Formula & Symmetry & Case & Functional & Result \\
\hline
RuSi & Pm-3m & migration of the vanadium interstitial & r²SCAN & m_V, lowest-energy state 1.66 μB; ΔV_rel (ground state) 26.2 Å^3; shortest V–Si interatomic distance in the most stable configuration 2.59 Å; shortest V–Ru interatomic distance in the most stable configuration 2.61 Å \\
Ti2AlN & P63/mmc & V on Al's site & optB86b-vdW on r2SCAN geometries & local magnetic moment on V 0.45 μB \\